First-principles data

ωB97X-D3(BJ) run on the reactant complex of the gas-phase silylation YCl3 + SiH2Cl2 → Y(SiHCl2)Cl2 + HCl, singlet finished: r_Y–Cl (bond cleaved in the reaction) = 2.46 Å, MBO of the Y–Cl bond that breaks in the reaction = 0.96, r_H–Si (bond cleaved in the reaction) = 1.47 Å, MBO of the H–Si bond that breaks in the reaction = 0.96, yttrium–silicon distance for the bond that the reaction forms = 3.54 Å, yttrium-silicon bond order from Mayer analysis for the bond that the reaction forms = 0.00